First-principles data

According to PBEsol+DMFT at 600 K, NaMnAs (P4/nmm, no. 129) (double counting: following, kelvin: 600) has a magnetic-ion contribution to the states at the poorer edge of the DMFT gap (0 if there is no gap or a wide band sets it) of 27 %.
At the PBEsol+DMFT at 600 K level, CrSeBr (Pmmn) (double counting: following, kelvin: 600) shows a magnetic-ion contribution to the states at the poorer edge of the DMFT gap (0 if there is no gap or a wide band sets it) of 55 %.